Calculated properties

Calculations on the band of the symmetric Mo-Cl stretch of Cl bonded to Mo (mixed with the motion of the slab's own bonds; one mode per cell) at the reacting site after the step Si-H* + MoCl5 → Si-MoCl4* + HCl on Si(100)-(2×1), with one H on each dimer atom (1.2 nm² cell) with r²SCAN+rVV10 (remark: the product may have lower forms; less sure, as it couples to atoms that were held) yield a harmonic wavenumber of 378 cm-1 and a harmonic wavenumber with D in place of H of 376 cm-1.
With r²SCAN+rVV10, we obtain for the band of the bend of OH bonded to Si (the 2nd highest in wavenumber of 3 such; one mode per cell) at the reacting site after the step O-H* + SiMe2(NMe2)2 → O-SiMe(NMe2)2* + CH4 on amorphous SiO2 surface model (OH coverage = 4.1 nm⁻²) (cell area 1.5 nm²) (remark: such values missed their lab check in r2SCAN+rVV10; one small patch, and a learned potential made the glass; the product may have lower forms) a harmonic wavenumber of 1071 cm-1 and a harmonic wavenumber with D in place of H of 797 cm-1.